Q: What does r2SCAN+U give for HgNiPtO4 (space group P4_122, no. 91)?
A: The magnetization M is 0.00 μB/atom.

Task: estimate the r2SCAN result for ScTc2SiC (space group Cmcm, no. 63).
Answer: magnetization M 0.00 μB/atom

Task: estimate the r2SCAN+rVV10 result for GeNb2Te4 (space group P-1, no. 2).
Answer: magnetization M 0.00 μB/atom

Task: estimate the r2SCAN+rVV10 result for Sr3LaP3 (space group R3c, no. 161).
Answer: magnetization M 0.00 μB/atom

Q: What does rev-vdW-DF2 give for Sr2Te5Cl2 (space group P2_1/c, no. 14)?
A: The magnetization M is 0.00 μB/atom.

Q: What does r2SCAN give for Y3AsN4 (space group R3m)?
A: The magnetization M is 0.00 μB/atom.

Task: estimate the r2SCAN result for Co20Zn3B6 (space group Fm-3m, no. 225).
Answer: magnetization M 0.97 μB/atom

Q: What does SCAN give for ordered SrHg1.5Cd0.5O3 (space group C2/m, no. 12)?
A: The magnetization M is 0.00 μB/atom.

Task: estimate the r2SCAN+rVV10 result for Au2PbP2 (space group Cmcm, no. 63).
Answer: magnetization M 0.00 μB/atom

Q: What does r2SCAN give for ordered Mg0.5Zn0.5GeAs2 (space group P222_1, no. 17)?
A: The magnetization M is 0.00 μB/atom.

Q: What does PBEsol give for Ti4ON4 (space group I4/m, no. 87)?
A: The magnetization M is 0.00 μB/atom.

Q: What does r2SCAN give for K2Mo3ReO12 (space group Fmmm)?
A: The magnetization M is 0.00 μB/atom.

Q: What does r2SCAN give for Hf2CH2 (space group P-3m1)?
A: The magnetization M is 0.00 μB/atom.

Task: estimate the r2SCAN result for CaLa2CeN4 (space group C2/m, no. 12).
Answer: magnetization M 0.00 μB/atom

Q: What does HSE06 give for CsLa(SeO3)I2 (space group P2_1/m, no. 11)?
A: The magnetization M is 0.00 μB/atom.

Q: What does r2SCAN give for yttrium difluoride (YF2) (space group I4/mmm, no. 139) (remark: the magnetic order is undecided)?
A: The magnetization M is 0.26 μB/atom.

Q: What does r2SCAN give for TaBP2O9 (space group Cc, no. 9)?
A: The magnetization M is 0.00 μB/atom.

Q: What does r2SCAN+rVV10 give for OsRh3In4 (space group Im-3m, no. 229)?
A: The magnetization M is 0.00 μB/atom.

Q: What does r2SCAN+U give for LiNiCrF6 (space group P4_2nm, no. 102)?
A: The magnetization M is 0.11 μB/atom.

Q: What does r2SCAN+rVV10 give for Ba3Sn2S3 (space group I4/mmm)?
A: The magnetization M is 0.00 μB/atom.

Q: What does r2SCAN give for Hf3Se (space group Cmcm)?
A: The magnetization M is 0.00 μB/atom.

Q: What does r2SCAN give for PrBiHf2O7 (space group Cc, no. 9) (remark: 4f moments left out)?
A: The magnetization M is 0.00 μB/atom.

Q: What does r2SCAN+rVV10 give for Dy6H8S5 (space group R-3m, no. 166) (remark: 4f moments left out)?
A: The magnetization M is 0.00 μB/atom.

Q: What does optB86b-vdW give for technetium tetrafluoride (TcF4) (space group I4/mmm, no. 139)?
A: The magnetization M is 0.00 μB/atom.

Task: estimate the r2SCAN result for K4Tl4Al6Si6O24ClF (space group P23).
Answer: magnetization M 0.00 μB/atom

Task: estimate the PBEsol result for ordered ScSe0.5S0.5 (space group R3m, no. 160).
Answer: magnetization M 0.00 μB/atom

Task: estimate the r2SCAN result for Be4B6O12S (space group P6_3mc, no. 186).
Answer: magnetization M 0.00 μB/atom

Q: What does r2SCAN+rVV10 give for NaLiMgSiS4 (space group Pc, no. 7)?
A: The magnetization M is 0.00 μB/atom.

Task: estimate the r2SCAN+U result for Ag2Ni3Mn3FePt(AsO4)2(PO4)4 (space group P2, no. 3) (remark: the magnetic order is undecided).
Answer: magnetization M 0.00 μB/atom

Q: What does r2SCAN+rVV10 give for barium metavanadate (BaV2O6) (space group Pbam, no. 55)?
A: The magnetization M is 0.00 μB/atom.

Q: What does r2SCAN+U give for KFePtO4 (space group P2/c, no. 13)?
A: The magnetization M is 0.00 μB/atom.

Q: What does HSE06 give for In3PS3 (space group C2221)?
A: The magnetization M is 0.00 μB/atom.